[DFT (r2SCAN)] rhombohedral Mg₃Rh₄Bi in R-3m: imaginary part of the dielectric constant due to interband transitions at 0.5 eV = 18, imaginary part of the dielectric constant due to interband transitions at 0.75 eV = 27, imaginary part of the dielectric constant due to interband transitions at 1 eV = 35, imaginary part of the dielectric constant due to interband transitions at 1.25 eV = 31, imaginary part of the dielectric constant due to interband transitions at 1.5 eV = 25, imaginary part of the dielectric constant due to interband transitions at 2 eV = 20
[DFT (r2SCAN)] CaLa2PtO6 in P21/c: energy separation between the two highest valence bands = 0.00 eV
[DFT (r2SCAN)] monoclinic VNiSi in P2₁/m: PDOS(EF) of vanadium 3d orbitals per eV per atom of V = 1.02, PDOS(EF) of nickel 3d orbitals per eV per atom of Ni = 0.39, PDOS(EF) of silicon 3p orbitals per eV per atom of Si = 0.11
[DFT (r2SCAN)] Y8C3O2 in C2/m: PDOS(EF) of yttrium 4d orbitals per eV per atom of Y = 0.70, PDOS(EF) of carbon 2p orbitals per eV per atom of C = 0.076, PDOS(EF) of oxygen 2p orbitals per eV per atom of O = 0.033
[r2SCAN+rVV10] RbInPaCl6 in P-31c: magnetic moment per atom = 0.11 Bohr magnetons per atom
[r2SCAN+rVV10] triclinic C₁₅H₁₄Cl₂N₂O₂ in P-1: electron effective mass at 11° from the normal to the bc plane = 1.5 m_0, effective electron mass along a direction 24° from [010] = 4.3 m_0, effective mass of electrons at an angle of 15° to [01−1] = 6.2 m_0
[r2SCAN+rVV10 shifted to the HSE06 gap] orthorhombic K₂InCl₃ in Pmmn: refractive index along the a axis at 589 nm = 1.86, refractive index along the b axis at 589 nm = 1.85, refractive index along the c axis at 589 nm = 1.92
[DFT (r2SCAN)] SrAcZn2 in Fm-3m: ε1 at 633 nm = -4.6, imaginary permittivity ε″ at 633 nm = 21
[r2SCAN shifted to the HSE06 gap] RbLaSi(CN2)4 in I-4: no(589 nm) = 1.88, refractive index along the c axis at 589 nm = 1.63
[DFT (r2SCAN)] orthorhombic CrFeRu₂ in Amm2: Drude plasma frequency = 3.00 eV, √⟨v_F²⟩ = 2.16 ×10⁵ m/s, ρ0 × λ = 13.2 ×10⁻¹⁶ Ω m², minimum plasma frequency = 2.14 eV, maximum Drude plasma frequency = 3.96 eV, figure of merit ρλ along the optimal transport axis = 8.06 ×10⁻¹⁶ Ω m²
[DFT (r2SCAN)] monoclinic Fe₂Ni₃Rh₄ in C2/m: principal component of the electric field gradient at the iron site = -1.10 ×10²¹ V/m², η of the EFG at Fe = 0.55
[DFT (r2SCAN)] monoclinic Y₈Zn₂Ga in C2/m: formation enthalpy = -0.24 eV per atom